Computed values

At the rVV10 level, K₃Ga₃SeS₂Te₃ [P1] shows a density of states within about 0.4 eV of the Fermi level of 0.148 states/eV per atom.
At the DFT-r2SCAN level, Rb₂AuH₅ [I4mm] (+3.6% biaxial strain in the (001) plane) shows a volume of 21 Å³ per atom.
At the PBEsol+D3(BJ) level, Ba₃Cu₂O₅ [Immm] (remark: doubtful: it includes the strain energy of another functional's geometry) shows a formation energy of -2.0 eV per atom.
At the rVV10 level, SnGe₃Se₃Te [Pm] (-2.4% biaxial strain in the (001) plane) shows a volume of 27 Å³ per atom.